Simulation summary

amorphous SiO2 with 4.1 OH per nm², reaction O-H* + Zr(NMe2)4 → O-Zr(NMe2)3* + HNMe2 (Zr(NMe2)4 = tetrakis(dimethylamido)zirconium) at a full inhibitor layer of bis(dimethylamino)dimethylsilane (bound by SiMe2(NMe2)2 + H* → SiC4H12N* + C2H7N; 2.1 per nm²), 1.45 nm² cell, gas at 10 Pa / transition-state theory on HSE06-D3(BJ)//r2SCAN+rVV10 (remark: not checked against measurements; one patch of a glass that a learned potential made; the slab has a lower form; with estimated vibrations) / Arrhenius activation energy of the reaction from the adsorbed state (250 °C): 0.68 eV / log10 of the rate constant of the reaction from the adsorbed state in s⁻¹ (250 °C): 3.4 / log10 of the reverse rate constant in s⁻¹ (250 °C): 4.0 / log10 of the reaction probability per collision (250 °C): -9.2
a-Si3N4 with 4.3 NH2/nm² and 4.3 NH/nm², reaction N-H* + MoCl5 → N-MoCl4* + HCl at a full inhibitor layer of butanoic acid (bound by nPrCOOH + NH2* → C4H7O2* + NH3; 4.3 per nm²), in-plane cell area 1.16 nm², pressure of the gas 10 Pa / transition-state theory on rev-vdW-DF2//r2SCAN+rVV10 (remark: not checked against measurements; from a constrained structure, not a true saddle; its edge-sharing tetrahedra may be unusually reactive; its electronic state is in doubt; one patch of a glass that a learned potential made; the slab has a lower form; with estimated vibrations) / Arrhenius activation energy of the reaction from the adsorbed state (400 °C): 1.87 eV / log10 of the rate constant of the reaction from the adsorbed state in s⁻¹ (400 °C): -3.3